α-cristobalite SiO2(101) slab with 4.9 single Si–OH groups per square nanometer of surface, reaction O-SnBr3* + NH3 → O-SnBr2(NH2)* + HBr (co-reactant's ligand exchange; following O-H* + SnBr4 → O-SnBr3* + HBr; the grafted Sn is bonded to one O of the surface), simulation box cross-sectional area: 1.63 nm2 by r2SCAN+rVV10 -> zero-point correction to the barrier height measured from the adsorbed reactants -0.22 eV, zero-point energy correction to the transition-state energy relative to the separated reactants -0.06 eV, ΔZPE of adsorption prior to reaction 0.15 eV, zero-point energy correction to the reaction energy (separated reactants to separated products) -0.07 eV